r²SCAN+rVV10 run on normal-density SiO2 continuous random network generated by bond switching, one N2 molecule, most stable site in a single supercell, center 3.13 Å from the nearest unperturbed host atom, shortest guest–host distance d(N–O) = 3.05 Å, static (remark: the glass is a bond-switching model) finished: highest harmonic frequency of the guest (host atoms fixed) = 2490 cm^-1, 2nd highest harmonic frequency from the guest-only partial Hessian = 110 cm^-1, harmonic vibrational frequency of the guest's 3rd highest mode with the glass atoms frozen = 100 cm^-1, harmonic wavenumber ν̃ of the 4th highest guest mode in a rigid glass matrix = 70 cm^-1, harmonic wavenumber ν̃ of the 5th highest guest mode in a rigid glass matrix = 60 cm^-1, harmonic wavenumber ν̃ of the 6th highest guest mode in a rigid glass matrix = 50 cm^-1